2H-WS2 (P63/mmc), interstitial Fe by HSE → distance from the Fe atom to its nearest neighbour, S (charge +2) 2.44 Å, distance from the Fe atom to its nearest neighbour, S (charge +1) 2.17 Å, distance from the Fe atom to its nearest neighbour, S (charge 0) 2.16 Å